DFT results

ordered YSn₀.₂₅Ge₀.₇₅ in Cm by r2SCAN meta-GGA -> density ρ 5.995 g/cm3, mean nearest-neighbour distance 2.860 Å, a 8.716 Å, length of lattice vector b 8.067 Å, unit cell dimension c 5.876 Å, conventional unit-cell parameter β 111.8 degrees
W₃Ti₅ in Cmmm by HSEsol -> DOS within ~0.2 eV of EF 0.790 states/eV per atom
chalcopyrite zinc silicon diarsenide, at a pressure of 1.5 GPa by PBEsol+D3(BJ) -> computed Eg 1.03 eV [measured: ZnSiAs2 (chalcopyrite, I-42d) at ambient pressure: band gap 1.7 eV (300 K, direct)]
Ag₂LaGeSi in I4mm, biaxial ε∥ = -1.2%, (001) plane by r2SCAN meta-GGA -> perpendicular strain ε⊥ along the (001) normal 1.015 %
Zr₂N in P4₂/mnm, same cell size and shape as Ti₂N by HSE06 hybrid DFT -> computed Eg 0.00 eV
NiZn₅O₆ in C2/m, +3% shear, axes [100] and [010] by AM05 -> maximum spin magnetic moment on a single atom 1.492 Bohr magnetons
Sr₂NF (strontium nitride fluoride) in R3̄m by r2SCAN meta-GGA -> me* 0.37 m_0
Zn₂RhTi₃ in P4mm by GGA-PBEsol -> bulk modulus B0 143 GPa
3R-copper indium oxide, +2.4% shear, axes [0001] and [11̄00] by SOGGA -> frequency of the lowest Γ-point optical mode (negative values denote imaginary frequencies) 123.7 cm^-1
ZnCu₂I₄ in I4̄2m by MS2 -> hole effective mass (harmonic mean over directions) 0.729 m_0
Zn₂AgRu in P4/mmm by GGA-PBEsol -> θD^el 362.6 K
Ga3PAs2 in I-4m2, +1.2% biaxial strain in the (001) plane by WC -> volume per atom 22.5 Å3/atom
Cu2AgAl3O6 in C2/m by r2SCAN meta-GGA -> density ρ 5.558 g/cm3, mean nearest-neighbour distance 1.899 Å, a 4.947 Å, length of lattice vector b 8.554 Å, unit cell dimension c 6.039 Å, conventional unit-cell parameter β 105.6 degrees
Si3CO8 in C2 by r2SCAN meta-GGA -> hole effective mass (harmonic mean over directions) 2.183 m_0, isotropic shear modulus μ (Hill approximation) 54.38 GPa, aggregate Young's modulus Y (VRH) 110.2 GPa, Γ-point frequency of the computational cell's topmost phonon branch 1198 cm^-1, mixing energy relative to SiO₂ and CO₂ in the P41212 structure 35.67 meV atom⁻¹, Poisson's ratio (Hill) 0.014
MnAuS₂ in R3̄m, same cell size and shape as AuCoS₂ by r2SCAN meta-GGA -> avg. Fermi velocity vF 2.078 10⁵ m/s, spin polarization P close to the Fermi level -66.84 %, maximum spin magnetic moment on a single atom 2.051 Bohr magnetons
In₃BN₂P₂ in P3m1 by MACE-MPA-0 (machine-learned potential) -> frequency of the lowest Γ-point optical mode (negative values denote imaginary frequencies) 34.96 cm^-1
CuIrHf in Cmcm, biaxial ε∥ = -0.75%, (010) plane by rVV10 -> computed Eg 0.00 eV
Sc4IrAg3 in P4/mmm by HSE06 hybrid DFT -> volume per atom 19.2 Å3/atom
NiCoRuW in Pmmm, biaxial ε∥ = +2%, (001) plane by r²SCAN+rVV10 -> net spin moment 0.31 μB/atom
CuNiYSi₂ in I4̄m2 by GGA-PBEsol -> formation energy from the elements -0.79 eV/atom
Ta₂Zr₂SiGe in Imma, biaxial ε∥ = +2%, (001) plane by r2SCAN meta-GGA (remark: without LO-TO splitting) -> highest phonon wavenumber at q = 0 (without LO–TO splitting) 340 cm^-1
RhHf₃ in Fm3̄m by PET-OMat-S (machine-learned potential) (remark: without LO-TO splitting) -> highest phonon wavenumber at q = 0 (without LO–TO splitting) 128 cm^-1
Ti₃N₂ in R3m, same cell size and shape as Hf₃N₂ by M11-L -> computed Eg 0.00 eV
Zr4AgGa in I422 by HSE06 hybrid DFT -> volume per atom 20.8 Å3/atom